[r²SCAN+rVV10] methylated a-SiO2 (SiOCH model) with 2.8 Si-CH3 and 1.4 OH per nm², reaction AsH3 → AsH2* + H* (with the H going to the surface's O, opening one of the surface's Si-O bonds), supercell area of 1.45 nm² (remark: this method missed its lab check on barriers; a lower path may exist; one patch of a glass that a learned potential made; the slab may have a lower form): barrier height measured from the adsorbed state = 2.67 eV, TS energy relative to separated reactants = 2.30 eV